Computed values

1. bare TiN(100), tricarbonyl(trimethylenemethane)ruthenium adsorbed on a full inhibitor layer of benzaldehyde (bound by benzaldehyde → benzaldehyde*; 2.2 per nm²), less one molecule per cell,, 1.78 nm² cell: transition-state theory on optB88-vdW//r²SCAN+rVV10 (remark: not checked against measurements; with estimated vibrations) Arrhenius activation energy of molecular desorption (250 °C) 1.06 eV, log10 of the rate constant of molecular desorption in s⁻¹ (150 °C) 6.7, log10 of the rate constant of molecular desorption in s⁻¹ (250 °C) 9.1, log10 of the rate constant of molecular desorption in s⁻¹ (350 °C) 10.7
2. aminated monoclinic HfO₂(001) surface with 3.8 NH₂ and 3.8 OH groups per nm² (all in bridging sites), reaction O-H* + HfCl4 → O-HfCl3* + HCl at a full inhibitor layer of aniline (bound by aniline + NH2* → C6H6N* + NH3; 3.8 per nm²), 1.06 nm² supercell, gas pressure 10 Pa: transition-state theory on ωB97M-V//r²SCAN+rVV10 (remark: not checked against measurements; from a constrained structure, not a true saddle; the slab has a lower form; the true top may be higher; with estimated vibrations) log10 of the net rate per site in s⁻¹, ignoring competing reactions (150 °C) -15.9, log10 of the net rate per site in s⁻¹, ignoring competing reactions (250 °C) -12.2, log10 of the net rate per site in s⁻¹, ignoring competing reactions (350 °C) -10.3
3. pristine Ru(0001), bis(ethylcyclopentadienyl)ruthenium adsorbed on a full inhibitor layer of phenylphosphonic acid (bound by PhPO3H2 → PC6H6O3* + ½ H2; 1.9 per nm²), 1.57 nm² supercell, gas pressure 10 Pa: transition-state theory on optB88-vdW//r²SCAN+rVV10 (remark: not checked against measurements; with estimated vibrations) log10 of the equilibrium fractional coverage by the intact molecule, ignoring reactions (250 °C) -3.1
4. (0001)-oriented β-Si₃N₄ surface exposing 6.0 Si-H sites/nm² and 6.0 NH sites/nm², reaction Si-H* + MoCl5 → Si-MoCl4* + HCl, 1.50 nm² surface unit cell: rev-vdW-DF2//r²SCAN+rVV10 (remark: not checked against measurements) reaction energy (from the separated reactants to the separated products) 0.35 eV